Computed values

At the r²SCAN level, monoclinic dibismuth trimolybdenum dodecaoxide (C2/c, no. 15) shows a calculated smallest same-k valence-to-conduction gap with SOC of 2.73 eV. In the lab, Bi2Mo3O12 (P21/c) shows a band gap of 2.88 eV.
According to r2SCAN+rVV10, orthorhombic rubidium silver thorium telluride RbAgThTe3 (Cmcm, no. 63) has a volume of 35.0 Å3/atom.
At the r²SCAN level, trigonal barium thorium zirconium oxide Ba3ThZr2O9 (P-3m1, no. 164) shows a formation energy per atom of -3.57 eV per atom.
At the r2SCAN+U level, double perovskite CaMnO6Ti2 (P42mc, no. 105) shows a maximum spin moment within an atomic sphere of 4.21 Bohr magnetons, an average spin splitting in the highest 1 eV of occupied states of 0.031 eV, a mean spin splitting ⟨ΔE_s⟩ of the empty bands (lowest 1 eV) of 0.009 eV and an energy by which the best altermagnetic configuration is favored over the best non-altermagnetic one of 1.9 meV per magnetic atom.